| Compound | Case | Theory | Remark | Result |
|---|---|---|---|---|
| Si(100)-(2×1) surface with one NH2 and one H per dimer (all NH2 on the same side of the dimer row) | etch step (*Si)2(*SiH)Si(NH2) + HF(g) → (*Si)2SiF(NH2) + *SiH2 (HF breaking the Si-Si dimer bond), 1.18 nm² slab model | RPBE//r2SCAN+rVV10 | r2SCAN+rVV10 missed its lab check on barriers; a higher saddle may lie on the way | ΔE‡ relative to the adsorbed reactants 1.83 eV; energy of the transition state with respect to the infinitely separated reactants 1.32 eV; reverse activation barrier 2.16 eV |
| α-cristobalite SiO2(101) with a single-silanol density of 4.9 nm⁻² | reaction O-SiH(NMe2)2* + NH2 → O-Si(NMe2)2* + NH3 (hydrogen abstraction by a radical; following O-H* + SiH(NMe2)3 → O-SiH(NMe2)2* + HNMe2; the grafted Si is bonded to one O of the surface), lateral cell size 1.63 nm² | RPBE//r2SCAN+rVV10 | not checked against measurements; depends by tenths of an eV on whether the radical is hydrogen-bonded; depends on whether the radical takes a hydrogen bond | barrier height ΔE‡ referenced to the adsorbed reactant state -0.01 eV; barrier height measured from the separated reactants -0.23 eV; reverse barrier from the adsorbed products 0.81 eV; largest energy rise from any state to any later state along the reaction coordinate, including product desorption 0.23 eV |